First-principles data

Compound, Symmetry, Functional, Formation energy [eV per atom]
LaPt2Ge, Cmcm, r²SCAN, -1.09
KLaPt4, F-43m, r2SCAN+rVV10, -0.80